First-principles data

With r2SCAN+U, we obtain for VO2 (I4/m) (at 300 K) a median phonon group velocity (heat-carrying modes, minimum-κ direction) of 3.4 km/s and a median lifetime of heat-carrying phonons along the direction of lowest thermal conductivity of 34 ps. Calculations on Au3O2(CO3)2 (P21/c) with r2SCAN meta-GGA (remark: may be too low, without LO-TO splitting) yield an ω_max of 1487 cm^-1.